Calculated properties

compound & symmetry & system & theory & remark & result \\
\hline
orthorhombic ordered Ta$_{0.5}$Nb$_{0.5}$AsO$_{5}$ & Amm2, #38 & in the TaNbV$_{2}$O$_{10}$ lattice & DFT-PBEsol & - & static dielectric constant 17 \\
trigonal CsScGeBr$_{6}$ & P312, #149 & - & AM05 & doubtful & mean electron effective mass 7.38 electron masses \\
orthorhombic ordered Ga$_{0.8}$Al$_{0.2}$P$_{0.8}$As$_{0.2}$ & Imm2, #44 & - & DFT-r2SCAN & - & static dielectric constant 11 \\
monoclinic RhCuTe$_{4}$ & P2/m, #10 & +0.8% strain applied along the [100] axis & rev-vdW-DF2 & - & density of states within about 0.2 eV of the Fermi level 0.304 states/eV per atom \\
tetragonal ordered ZnSe$_{0.5}$Te$_{0.5}$ & P4/mmm, #123 & - & DFT-PBEsol & - & elastic constant C13 42.40 GPa; elastic constant C33 124.4 GPa; elastic constant C44 27.83 GPa; Poisson's ratio (Hill average) 0.294; longitudinal speed of sound in a polycrystal 4.164 km/s; transverse speed of sound in a polycrystal 2.250 km/s \\
rocksalt titanium mononitride & Fm-3m, #225 & (111)-plane biaxial strain: +1% & SCAN+rVV10 & - & density of states within about 0.2 eV of the Fermi level 0.411 states/eV per atom; mean Fermi velocity 7.222 10⁵ m/s; energy relative to the unstrained cell 4.262 meV/atom; mean in-plane stress, positive in tension 5.806 GPa \\
tetragonal Sc$_{2}$RuNi & P4/mmm, #123 & under 10 GPa pressure & AM05 & - & density of states within about 0.2 eV of the Fermi level 0.403 states/eV per atom \\
tetragonal Ag$_{4}$CuAl$_{5}$ & P4/mmm, #123 & - & PET-OMat-S (machine-learned potential) & - & bulk modulus 92 GPa \\
hcp gold & P6$_{3}$/mmc, #194 & - & DFT-PBEsol & without LO-TO splitting & highest zone-center phonon frequency 148 cm⁻¹ \\
cubic ordered Ge$_{0.5}$Si$_{2.5}$N$_{4}$ & F-43m, #216 & under 2 GPa pressure & GW (G0W0@r²SCAN) & - & calculated smallest direct gap 5.193 eV \\
tetragonal Sc$_{3}$HfZn$_{4}$ & P4/mmm, #123 & - & WC & - & formation energy -0.3 eV per atom \\
tetragonal ReAlGe & P4/nmm, #129 & - & DFT-PBEsol & - & lowest optical phonon at the zone centre (negative if imaginary) 124.1 cm⁻¹; mean lattice thermal conductivity at 300 K 16.59 W/(m K); lattice thermal conductivity across the c axis at 300 K 18.70 W/(m K); lattice thermal conductivity along the c axis at 300 K 12.36 W/(m K); mean lattice thermal conductivity at 300 K with a single isotope of each element 17.20 W/(m K) \\